Compound	Space group	Theory	Spectral extent of optical hyperbolicity [eV]	Interband ε_2 averaged over 800–2500 nm
MgPd12Ag3	P4/mmm	r²SCAN	0.00	32
MgHf2Nb3N6	C2/m	r²SCAN	0.60	29
Ca6Ag5Si	Cmmm, #65	r²SCAN	0.00	36
NiRh5Al4	P4/mmm, #123	r²SCAN	0.00	28
La5AuSe4	Immm	r²SCAN+rVV10	0.00	27
VWMo6	P4/mmm	r²SCAN	0.00	29
Sc4IrZn3	P4/mmm	r²SCAN	0.00	14
Sc3Pd2Al4	C2/m	r²SCAN	0.00	40
Sr3Pt4In2	C2/m, #12	r²SCAN	0.00	34
YMnC2	Amm2, #38	r²SCAN	0.06	6.6
Y3Mg3PdCuAu	P-6	r²SCAN	0.00	39
LaBi2Cu2O4Te2	I4/mmm	r²SCAN+rVV10	0.43	3.8
Nb6Mo	C2/m, #12	r²SCAN	0.00	30
Dy2Ni2Al	Immm, #71	r²SCAN	0.00	39
ordered Pd2Sb0.5P0.5	Cmc21, #36	r²SCAN	0.00	38
LaAg5Al2	Immm	r²SCAN	0.00	45